Formula & Symmetry & Theory & Wavenumber of the lowest-lying optical phonon at the Brillouin zone centre (negative if imaginary) [cm^-1] \\
\hline
CoCr3 & #63 & PET-OMat-S (machine-learned potential) & 126.1 \\
Ag2Cu7 & #139 & DFT-PBEsol & 61.92 \\
Ag5HfMg4 & #123 & SevenNet-l3i5 (machine-learned potential) & 37.13 \\
Ag2Ga2MgSr & #164 & PET-OMat-S (machine-learned potential) & 58.35 \\
WRu3Al2 & P4/mmm & PET-OMat-S (machine-learned potential) & 102.8 \\
HgTe3Zn2 & #44 & DFT (LDA) & 33.03 \\
Co2IrRh & #119 & PET-OMat-S (machine-learned potential) & 149.8 \\
Ni3Sn2Sb2 & Cm & DFT-PBEsol & 95.80 \\
Ge2Hf2Ti & #127 & SevenNet-l3i5 (machine-learned potential) & 66.46 \\
BaGeLi2O4 & #121 & rigid-ion Morse (force field) & 130.4 \\
MgRu2V & #123 & PET-MAD-S 1.6 (machine-learned potential) & 120.0 \\
AgLa3O6 & #10 & MACE-MPA-0 (machine-learned potential) & 29.30 \\